In6PAs4Sb (space group Pm), +2% biaxial strain in the (001) plane | PET-OMAD-S+D3(BJ) (machine-learned potential) | cell volume per atom: 28.6 Å^3/atom
AsSb3 (space group Cm) | rVV10 | D_calc: 5.862 g/cc | average nearest-neighbour interatomic distance: 2.780 angstrom | unit-cell parameter a: 12.14 angstrom | lattice parameter b: 4.228 angstrom | cell parameter along the c axis: 4.866 angstrom | cell angle beta (conventional cell): 92.71 degrees
CSiO4 (space group I41md), -2.4% uniaxial strain along [110] | DFT (r2SCAN) | strain averaged over the two transverse directions: 0.981 %
intermetallic CuCd3 (space group Pm-3m) | DFT (r2SCAN) | DOS within ~0.2 eV of E_F: 0.297 states/eV per atom | avg. Fermi velocity v_F: 12.52 10⁵ m/s | VRH shear modulus G: 15.75 GPa | Hill Young's modulus E_H: 44.18 GPa | stiffness matrix element C11: 94.56 GPa | stiffness matrix element C12: 66.03 GPa